{"formula": "La2Pt8B8H", "sg": "P-1", "case": "spin polarization neglected", "xc": "DFT-r2SCAN", "ρ_calc [g/cm^3]": 12.66, "E_coh [eV per atom]": 6.01, "DOS at E_F [per eV per atom]": 0.286}
{"formula": "BaIr2B2H", "sg": "P4/mmm", "xc": "DFT-r2SCAN", "ρ_calc [g/cm^3]": 10.07, "formation energy with respect to competing phases [meV/atom]": 45, "E_coh [eV per atom]": 5.73, "DOS at E_F [per eV per atom]": 0.42}
{"formula": "orthorhombic NiSi", "sg": "Pnma", "xc": "DFT-r2SCAN", "ρ_calc [g/cm^3]": 6.06, "formation energy with respect to competing phases [meV/atom]": -28, "E_coh [eV per atom]": 5.14, "DOS at E_F [per eV per atom]": 0.25, "experiment": "density = 5.92 g/cm³"}
{"formula": "SrO2", "sg": "I4/mmm", "xc": "DFT-r2SCAN", "ρ_calc [g/cm^3]": 4.76, "formation energy with respect to competing phases [meV/atom]": 9, "E_coh [eV per atom]": 4.58, "experiment": "density = 4.78 g/cm³"}
{"formula": "Th3Ir3PbSn2", "sg": "Amm2", "xc": "DFT-PBEsol", "ρ_calc [g/cm^3]": 14.14, "DOS at E_F [per eV per atom]": 0.21}
{"formula": "Sr2Sn", "sg": "P42/mnm", "xc": "DFT-r2SCAN", "ρ_calc [g/cm^3]": 3.26, "E_coh [eV per atom]": 2.83, "DOS at E_F [per eV per atom]": 0.036, "experiment": "Sr2Sn (NiSiTi type, Pnma): density = 4.29 g/cm³ (X-ray diffraction)"}
{"formula": "CsTlF2", "sg": "P21/m", "xc": "r2SCAN+rVV10", "ρ_calc [g/cm^3]": 6.62, "E_coh [eV per atom]": 3.61}
{"formula": "Pd3Sb", "sg": "Fm-3m", "xc": "DFT-r2SCAN", "ρ_calc [g/cm^3]": 11.26, "formation energy with respect to competing phases [meV/atom]": 57, "E_coh [eV per atom]": 4.08, "DOS at E_F [per eV per atom]": 0.44}
{"formula": "tetragonal CsPb2Cl5", "sg": "I4/mcm", "xc": "r2SCAN+rVV10", "ρ_calc [g/cm^3]": 5.08, "formation energy with respect to competing phases [meV/atom]": -20, "E_coh [eV per atom]": 3.40}
{"formula": "KNbO2", "sg": "P63/mmc", "xc": "DFT-r2SCAN", "ρ_calc [g/cm^3]": 5.39, "formation energy with respect to competing phases [meV/atom]": 20, "E_coh [eV per atom]": 5.57}
{"formula": "In2TeO6", "sg": "P312", "xc": "r2SCAN+rVV10", "ρ_calc [g/cm^3]": 6.84, "formation energy with respect to competing phases [meV/atom]": 89, "E_coh [eV per atom]": 4.33}
{"formula": "InOF", "sg": "Fddd", "xc": "DFT-PBEsol", "ρ_calc [g/cm^3]": 6.25, "experiment": "density = 6.6 g/cm³"}
{"formula": "K2PtAs2", "sg": "Cmcm", "xc": "DFT-r2SCAN", "ρ_calc [g/cm^3]": 4.99, "formation energy with respect to competing phases [meV/atom]": 6, "E_coh [eV per atom]": 3.25}
{"formula": "Ba2LaPt2", "sg": "P-3m1", "xc": "DFT (LDA)", "ρ_calc [g/cm^3]": 7.80, "DOS at E_F [per eV per atom]": 0.69}
{"formula": "ThNAt", "sg": "P4/nmm", "xc": "r2SCAN+D4", "ρ_calc [g/cm^3]": 9.07, "formation energy with respect to competing phases [meV/atom]": -366}
{"formula": "Re2P", "sg": "Pnma", "xc": "DFT-r2SCAN", "ρ_calc [g/cm^3]": 16.37, "formation energy with respect to competing phases [meV/atom]": -54, "E_coh [eV per atom]": 6.46, "DOS at E_F [per eV per atom]": 0.42, "experiment": "density = 16.387 g/cm³ (X-ray)"}